TiMo2, (110) film, about 11 Å thick by r²SCAN → density of states within about 0.2 eV of the Fermi level 0.860 states/eV per atom
HfPdNiAl (P-3m1, no. 164), (11-20) surface plane, d_slab = 10.4 Å by r2SCAN+rVV10 → work function 4.49 eV
ZrSnS4 (Pmc21) by GW (G₀W₀@r2SCAN) → calculated smallest direct gap 1.887 eV
TiMnO4 (P2_1/c, no. 14), N-for-O substitution (next to 1 Mn and 2 Ti), site fraction 1/24 by r²SCAN → net spin moment of the cell 1 μB, largest spin moment on one atom 2.567 μB
Mg4In5Ga (P-1, no. 2) by HSE06 (remark: doubtful: it includes the strain energy of another functional's geometry) → formation energy -0.09 eV/atom
Hf3ZrO8 (P-42m), neutral Hf interstitial, 24-atom cell by HSE06 → largest shift of a host atom 0.193 Å
Sc3IrGa2Al3 (P-62m, no. 189), (10-10) surface plane, d_slab = 17.2 Å by HSE06 → calculated band gap 0.00 eV
Na2BaSiSe4 (I-42m), (100) surface, 7.4 Å film by HSE06 → electron affinity 3.25 eV